[rev-vdW-DF2] CH3CH2OH adsorbate on Ir(111) with a preadsorbed Me-amd density of 2.5 nm⁻², 1.61 nm² cell, Me-amd: N,N'-dimethylacetamidinate (remark: this method missed its lab check on clean surfaces; the clean surface's cell may differ in width; it binds differently on the clean surface): shift in adsorption energy vs. the clean surface (positive if weaker) = -0.01 eV
[rev-vdW-DF2] COOH adsorbed on Rh(211) precovered with 1.7 (EtCp) per nm², 1.78 nm² cell (remark: this method missed its lab check on clean surfaces; the clean surface's cell may differ in width): shift in adsorption energy vs. the clean surface (positive if weaker) = -0.16 eV
[rev-vdW-DF2] SiH4 on Si-terminated NbSi2(10-12) with 7.8 preadsorbed CH3O per nm², surface cell area 1.53 nm² (remark: this method missed its lab check on clean surfaces; the surface itself rearranges; an adsorbed state may be short-lived; it may split as it lands; it binds differently on the clean surface): shift in adsorption energy vs. the clean surface (positive if weaker) = 0.67 eV
[optB88-vdW//rev-vdW-DF2] Co(iPr-amd)2 adsorbed on Si-terminated CoSi2(111) precovered with 4.0 I per nm², 1.49 nm² cell, iPr-amd: N,N'-diisopropylacetamidinate (remark: the same calculation in rev-vdW-DF2 missed its lab check on clean surfaces; the clean surface was searched harder than the layer; it binds differently on the clean surface): shift in adsorption energy vs. the clean surface (positive if weaker) = 0.89 eV
[optB88-vdW//rev-vdW-DF2] (CH3)2NNH2 adsorbed on Mo(110) with a precoverage of 1.7 C6H6 nm⁻², surface cell area 1.75 nm² (remark: the same calculation in rev-vdW-DF2 missed its lab check on clean surfaces; the clean surface's cell may differ in width): shift in adsorption energy vs. the clean surface (positive if weaker) = 0.38 eV
[rev-vdW-DF2] SiH3 on the Co/Si-terminated (100) facet of CoSi after preadsorption of 1.9 Cp rings per nm², surface cell area 1.56 nm² (remark: this method missed its lab check on clean surfaces; the clean surface's cell may differ in width): shift in adsorption energy vs. the clean surface (positive if weaker) = -0.08 eV
[RPBE//rev-vdW-DF2] adsorbed HF on Al-terminated RuAl(100) carrying 14.9 pre-adsorbed F per nm², surface cell area 1.07 nm² (remark: the same calculation in rev-vdW-DF2 missed its lab check on clean surfaces; the surface itself rearranges; an adsorbed state may be short-lived): shift in adsorption energy vs. the clean surface (positive if weaker) = -0.01 eV
[optB88-vdW//rev-vdW-DF2] SiH3 adsorbed on Si-terminated MnP-type RhSi(011) (axes b < a < c) precovered with 4.4 PF3 per nm², surface cell area 1.58 nm² (remark: the same calculation in rev-vdW-DF2 missed its lab check on clean surfaces; an adsorbed state may be short-lived): shift in adsorption energy vs. the clean surface (positive if weaker) = 0.69 eV
[RPBE//rev-vdW-DF2] HCOO adsorbate on Ru(0001) with a preadsorbed Me-amd density of 3.1 nm⁻², 1.59 nm² cell, Me-amd: N,N'-dimethylacetamidinate (remark: the same calculation in rev-vdW-DF2 missed its lab check on clean surfaces; the clean surface's cell may differ in width): shift in adsorption energy vs. the clean surface (positive if weaker) = 1.26 eV
[rev-vdW-DF2] CoCl2 on Al/Co-terminated CoAl(110) with 5.5 preadsorbed C2H5 per nm², surface cell area 0.91 nm² (remark: this method missed its lab check on clean surfaces; the layer rearranges into a higher form than its reference, and a lower one may exist; it may split as it lands; the search may have missed a lower arrangement of the layer): shift in adsorption energy vs. the clean surface (positive if weaker) = 1.19 eV
[rev-vdW-DF2] adsorbed Si2Cl6 on Si-terminated Mo3Si(110) carrying 5.9 pre-adsorbed Br per nm², surface cell area 1.35 nm² (remark: this method missed its lab check on clean surfaces; it binds differently on the clean surface): shift in adsorption energy vs. the clean surface (positive if weaker) = 0.25 eV
[RPBE//rev-vdW-DF2] Al(CH3)2Cl on Al-terminated Al3Ta(110) with 8.6 preadsorbed CH3 per nm², surface cell area 1.4 nm² (remark: the same calculation in rev-vdW-DF2 missed its lab check on clean surfaces; the layer has a lower arrangement that the search missed; it binds differently on the clean surface): shift in adsorption energy vs. the clean surface (positive if weaker) = 0.76 eV
[optB88-vdW//rev-vdW-DF2] Al(CH3)3 adsorbate on the Al3Sc(111) slab with mixed Al–Sc termination and a pre-existing I adlayer of 5.2 atoms/nm², surface cell area 1.16 nm² (remark: the same calculation in rev-vdW-DF2 missed its lab check on clean surfaces; it binds differently on the clean surface): shift in adsorption energy vs. the clean surface (positive if weaker) = 0.42 eV
[optB88-vdW//rev-vdW-DF2] SiH2Cl2 adsorbed on Ru/Si-terminated CsCl-type RuSi(110) precovered with 7.2 Cl per nm², 0.97 nm² cell (remark: the same calculation in rev-vdW-DF2 missed its lab check on clean surfaces; the layer rearranges into a higher form than its reference, and a lower one may exist; an adsorbed state may be short-lived; it may split as it lands): shift in adsorption energy vs. the clean surface (positive if weaker) = 1.06 eV
[RPBE//rev-vdW-DF2] Cu(P(CH3)3)(acac) adsorbed on Al-terminated θ-CuAl2(001) precovered with 5.5 C2H5 per nm², 1.83 nm² cell, acac: acetylacetonate (remark: the same calculation in rev-vdW-DF2 missed its lab check on clean surfaces; the surface itself rearranges; an adsorbed state may be short-lived; it may split as it lands; a bond is so stretched that an adsorbate may be little more than its pieces; the clean surface was searched harder than the layer; it binds differently on the clean surface): shift in adsorption energy vs. the clean surface (positive if weaker) = 2.21 eV
[r2SCAN+rVV10//rev-vdW-DF2] TiCpCl3 adsorbed on Al-terminated Al3Ti(110) precovered with 2.9 CH3CH(CH2)CH3 per nm², 1.4 nm² cell (remark: the same calculation in rev-vdW-DF2 missed its lab check on clean surfaces; the program warned about an electronic state; may include the slab's own magnetism; the search may have missed a lower arrangement of the layer): shift in adsorption energy vs. the clean surface (positive if weaker) = 0.14 eV
[r2SCAN+rVV10//rev-vdW-DF2] SiH3CH3 on iPr-dad-precovered Ni/Si-terminated NiSi(111) (0.6 iPr-dad/nm²), 1.54 nm² cell, iPr-dad: 1,4-diisopropyl-1,4-diazabutadiene (remark: the same calculation in rev-vdW-DF2 missed its lab check on clean surfaces; an adsorbed state may be short-lived; the clean surface's cell may differ in width): shift in adsorption energy vs. the clean surface (positive if weaker) = 0.03 eV
[RPBE//rev-vdW-DF2] Si3H8 adsorbed on Si-terminated TaSi2(10-12) precovered with 15.7 F per nm², 1.53 nm² cell (remark: the same calculation in rev-vdW-DF2 missed its lab check on clean surfaces; the surface itself rearranges; the layer rearranges into a lower form than its reference; an adsorbed state may be short-lived; it may split as it lands; the layer has a lower arrangement that the search missed; the search may have missed a lower arrangement of the layer; may include a further rebuilding of the surface; the clean surface was searched harder than the layer; it binds differently on the clean surface): shift in adsorption energy vs. the clean surface (positive if weaker) = 0.61 eV
[RPBE//rev-vdW-DF2] HI* on Si-terminated IrSi(011) (b < a < c) at a preadsorbed I coverage of 8.9 nm⁻², surface cell area 1.57 nm² (remark: the same calculation in rev-vdW-DF2 missed its lab check on clean surfaces; an adsorbed state may be short-lived; it binds differently on the clean surface): shift in adsorption energy vs. the clean surface (positive if weaker) = -0.01 eV